Q: What does DFT (r2SCAN) give for lattice diffusion of Cu in fcc Rh (remark: this method missed its lab check)?
A: The energy of the substitutional Cu above the most stable state of Cu there is 0.00 eV and the energy of the pair of substitutional Cu and a vacancy on Rh sites above the most stable state of Cu there is 1.79 eV.